DFT results

Q: What does r²SCAN give for an O atom (bonded to 2 Ga and 1 Zn; 2.94 Å from the defect) at an O vacancy (charge 0; the missing O was bonded to 2 In and 1 Ga; nearest metals In at 1.9 Å, In at 1.9 Å, Ga at 3.0 Å, In at 3.1 Å and Ga at 3.5 Å) in amorphous InGaZnO4 (remark: such values missed their lab check; a learned potential made the glass; the sign means little, as η is near 1)?
A: The ¹⁷O quadrupolar coupling constant C_Q is 2.96 MHz and the EFG tensor asymmetry is 0.98.